First-principles data

formula & system & method & remark & binding energy (positive if bound) relative to 2 separate atoms of interstitial H 5.0 Å into the amorphous SiO2, Fermi level at the VBM of amorphous InGaZnO4 [eV] \\
\hline
an O vacancy with added 2 H near the interface of amorphous SiO2 on amorphous InGaZnO4 (model 2) & 0.5 Å into the amorphous SiO2 from interface 2 & r2SCAN & one site in one model; includes a wider rearrangement of the stack; the passivant doesn't stay bonded at the defect; not checked against measurements & 0.80 \\